DFT results

compound & symmetry & case & method & remark & mean density of states in a window of roughly ±0.2 eV centred on E_F [states/eV per atom] \\
\hline
CdSn3O4 & No. 25 & pressurized to 3 GPa & r²SCAN+rVV10 & doubtful & 0.084 \\
TaNbN2 & No. 44 & [001] axis strained uniaxially by +2% & DFT-PBE & doubtful & 0.064 \\
Zr3Ag4Ge2 & No. 189 & - & DFT-PBE & - & 0.456 \\
SrInAl2As & No. 156 & - & DFT-r2SCAN & - & 0.355 \\